compound  symmetry  method  volume [Å³ per atom]
ZrTi₃C₂S₂  P3m1, #156  HSE12s  13